First-principles data

Within RPBE, a (011̄2) slab of V₅Ga₂C₃ (space group R3̄m) (remark: on (01−12), N next to V, H to Ga and V) is found to have an energy of NH3's fragments side by side in RPBE of -0.31 eV.
Within RPBE, the (10-14) surface of Sr6Ga5N (space group R-3c) (remark: on (10−14), N next to Sr, H to Ga and Sr) is found to have an energy of NH3's fragments side by side in RPBE of -1.31 eV.
A (101̄2) slab of DyCuSi (space group P6₃/mmc) was studied in RPBE (remark: on (10−12), N next to Cu and Dy, H to Dy and Si), where its energy of NH3's fragments side by side in RPBE equals -0.63 eV.
A (112) slab of PrMg₆Si₂ (space group P4/mmm) was studied in RPBE (remark: on (112), N next to Mg, H to Si), where its energy of NH3's fragments side by side in RPBE equals -0.66 eV.
A (131) slab of CaCuSn₃ (space group Cmmm) was studied in RPBE (remark: on (131), N next to Ca and Sn, H to Ca and Cu), where its energy of NH3's fragments side by side in RPBE equals 0.49 eV.
A (101̄4) slab of HfNbC₂ (space group R3̄m) was studied in RPBE (remark: on (10−14), N next to Hf, H to C), where its energy of NH3's fragments side by side in RPBE equals 0.01 eV.
Within RPBE, a (001) slab of BaCe₂O₄ (space group Pnma) (remark: on (001), N next to Ba, H to O) is found to have an energy of NH3's fragments side by side in RPBE of -0.08 eV.
A (001) slab of Y₄ZrN₅ (space group I4/m) was studied in RPBE (remark: on (001), N next to Y, H to N), where its energy of NH3's fragments side by side in RPBE equals -0.42 eV.